Computed values

Compound; Space group; Method; Density of states within about 0.4 eV of the Fermi level [states/eV per atom]
Ti2CuAl8; P4/mmm; r2SCAN; 0.463
HfW3Se7Te; P3m1, No. 156; MS1; 0.148